r2SCAN meta-GGA run on tetragonal Ta2NbIr (P4_2/mmc, #131), Ag substitutional on Ir, 1 in 8 finished: average DOS within approximately ±0.4 eV of the Fermi level = 0.660 states/eV per atom
SevenNet-0 (machine-learned potential) run on Mg4Sc5Ni (P4/mmm) (remark: doubtful: it relaxed to a cell whose proportions differ from the given one's by over 8%; without LO-TO splitting) finished: highest Γ-point phonon frequency = 194 cm-1
DFT (PBEsol) run on Ag2ZnAsS4 (I-4) finished: cell volume per atom = 22 Å3/atom
DFT (PBEsol) run on hexagonal Y3InN2 (P6_3/mmc, #194), Ti substitutional on Y (3-fold site), 1 in 18 finished: average DOS within approximately ±0.4 eV of the Fermi level = 0.397 states/eV per atom
r2SCAN meta-GGA run on trigonal Sc3Cu2AgSe6 (P-31m, #162) finished: ΔE_f = -1.2 eV atom⁻¹
r²SCAN+SOC run on Ti2TaNbC3 (R3m), neutral Ti-on-Ta antisite, 28-atom cell finished: average DOS within approximately ±0.4 eV of the Fermi level = 0.529 states/eV per atom
HSE06 hybrid DFT run on In3GaTe2Se2, atomically thin sheet (remark: doubtful) finished: electron affinity = 4.2 eV
DFT (PBEsol) run on hexagonal VMoN2 (11-20) (P-6m2, #187), 7.0 Å film finished: γ_surf = 2.9 J m-2
HSE03 run on BaSe2S (P-421m), (100) surface, 3.5 Å film finished: theoretical direct gap E_g,dir = 1.468 eV
DFT (PBEsol) run on In5Sn2 (C2/m), neutral Sn vacancy, 28-atom cell, In-rich finished: formation enthalpy = 0.3 eV
DFT (PBEsol) run on rhombohedral Mn5Al8 (R3m, #160), vanadium substitutional on Mn (next to 8 Al and 4 Mn), 1 in 10 finished: energy of substitution = 0.3 eV
r2SCAN meta-GGA run on monoclinic CdIn5Ga2As6Sb2 (Cm, #8), far pair (remark: doubtful) finished: E_int of the pair (< 0 for attraction) = 0.018 eV
HSE06 hybrid DFT run on NbMo, (110) film, about 9 Å thick, with Ti for the outermost Nb finished: theoretical band gap = 0.0 eV
DFT (PBEsol) run on B19 MoRh (100) (Pmma, #51), 11.0 Å film finished: average nearest-neighbor distance = 2.622 Å, height difference between the highest and lowest nuclei in the film = 8.699 Å, shortest interatomic distance = 2.593 Å
HSE06 hybrid DFT run on hexagonal RaO (11-20) (P6_3/mmc, #194), 11.6 Å film finished: γ_surf = 0.5 J m-2
r2SCAN meta-GGA run on tetragonal ordered Mg0.4Zn0.6Te (I-4m2, #119), neutral missing Zn atom (site 1 of 2), 30-atom cell, from the pure elements finished: formation enthalpy = 3.1 eV
DFT (PBEsol) run on hexagonal CaHgO2 (11-20) (P6_3/mmc, #194), 8.9 Å film finished: γ_surf = 0.6 J m-2
HSEsol run on Zr2Ni2Sb (P4/mbm), (101) surface, 9.6 Å film finished: theoretical band gap = 0.0 eV
r2SCAN meta-GGA run on tetragonal ScCoFeGe2 (100) (I-4m2, #119), 7.7 Å film finished: net magnetic moment μ = 0.7 μB/atom
r2SCAN meta-GGA run on tetragonal ScTi4In5 (P4/mmm, #123) finished: unit cell dimension a = 3.019 Å, c-axis length = 21.47 Å, crystallographic density D_x = 6.878 g/cc, average nearest-neighbor distance = 3.001 Å, shortest interatomic distance = 2.995 Å
HSE06 hybrid DFT run on Cr2MoCo5 (Cmmm) finished: ΔE_f = 0.9 eV atom⁻¹
r2SCAN meta-GGA run on tetragonal NbMo4Pt2Cu (P-4m2, #115), Mn substitutional on Cu, 1 in 4 finished: unit cell dimension a = 4.953 Å, c-axis length = 5.022 Å, ⟨d⟩ from the doped site to its 14 NNs = 2.875 Å, relative change in volume per atom = 0.245 %
HSE06 hybrid DFT run on tetragonal ZrTaIr2 (110) (P4/mmm, #123), 8.4 Å film finished: average DOS within approximately ±0.2 eV of the Fermi level = 0.662 states/eV per atom
DFT (PBEsol) run on rhombohedral Pb3SnS3Se (R3m, #160) finished: elastic tensor component C44 = 50.61 GPa, Poisson's ratio (Voigt–Reuss–Hill average) = 0.265, polycrystalline P-wave velocity = 3.708 km s⁻¹, v_t (polycrystal) = 2.098 km s⁻¹, Debye temperature from elastic constants = 235.0 K
SevenNet-0 (machine-learned potential) run on cubic Nb4CoIr3Pb4 (P-43m, #215) finished: ΔE_f = 0.0 eV atom⁻¹
DFT (PBEsol) run on tetragonal Ba2ThS6 (100) (P4_2/nmc, #137), 10.9 Å film finished: γ_surf = 0.5 J m-2
PET-OMat-S (machine-learned potential) run on monoclinic PtPdV6SiGe3 (Pm, #6) finished: G_VRH = 55.38 GPa, aggregate Young's modulus Y (VRH) = 149.5 GPa, maximum zone-centre phonon frequency ω_max of the modelled cell = 375.6 cm-1, energy relative to the composition-weighted average of PtPdV6Si4 and PtPdV6Ge4 in their Pm forms = -1.502 meV per atom, Poisson's ratio (Voigt–Reuss–Hill average) = 0.350, polycrystalline P-wave velocity = 5.368 km s⁻¹
WC run on BaScAuS3 (Cmcm), Zn substituting for Au, 1 in 6 finished: theoretical largest energy gap near the Fermi level = 1.309 eV, theoretical energy separation between the highest filled and lowest empty states = 0.000 eV
r²SCAN+D3(BJ)-ATM+SOC run on hexagonal YAuSi (11-20) (P6_3mc, #186), 4.3 Å film finished: theoretical direct gap E_g,dir = 0.325 eV
MGGAC run on triclinic ZrS2Br2 (P-1, #2), atomically thin sheet, 1 layer finished: VBM depth below vacuum = 6.8 eV
GAM run on IrCo5 (Cm) finished: net magnetic moment μ = 1.5 μB/atom
DFT (PBEsol) run on CuGa2AsTe2, (100) film, about 10 Å thick (on the ordered crystal's own axes), with P for the outermost As finished: electron affinity = 4.2 eV